Simulation summary

At the r²SCAN+U level, SmCrO4 (samarium chromate(V)) (I4122) shows a maximum phonon frequency of 934 cm^-1, a zone-center wavenumber νLO of the highest longitudinal mode of 891 cm^-1, a mean vibrational frequency of 368 cm^-1, a Debye temperature θD from the average phonon frequency of 706 K, a maximum phonon gap width Δω_max of 241 cm^-1 and a zero-point energy of 68.5 meV atom⁻¹.
At the r2SCAN level, Ga9O2S13Tl3 (P-6) shows a maximum phonon frequency of 630 cm^-1, a zone-center wavenumber νLO of the highest longitudinal mode of 630 cm^-1, a mean vibrational frequency of 221 cm^-1, a Debye temperature θD from the average phonon frequency of 424 K, a maximum phonon gap width Δω_max of 189 cm^-1 and a zero-point energy of 41.1 meV atom⁻¹.
At the r²SCAN+U level, LiMn4O8 (P212121) shows a maximum phonon frequency of 689 cm^-1, a zone-center wavenumber νLO of the highest longitudinal mode of 677 cm^-1, a mean vibrational frequency of 425 cm^-1, a Debye temperature θD from the average phonon frequency of 815 K, a maximum phonon gap width Δω_max of 0 cm^-1 and a zero-point energy of 79.0 meV atom⁻¹.
According to r2SCAN, SrGaIrO5 (C2/c) has a maximum phonon frequency of 768 cm^-1, a mean vibrational frequency of 357 cm^-1, a Debye temperature θD from the average phonon frequency of 685 K, a maximum phonon gap width Δω_max of 0 cm^-1, a zero-point energy of 66.4 meV atom⁻¹ and a specific heat at constant volume at 298 K of 0.354 J g⁻¹ K⁻¹.